First-principles data

monoclinic Ni3Sn4 (No. 12); optB88-vdW; N(E) within ~0.2 eV of E_F 0.452 states/eV per atom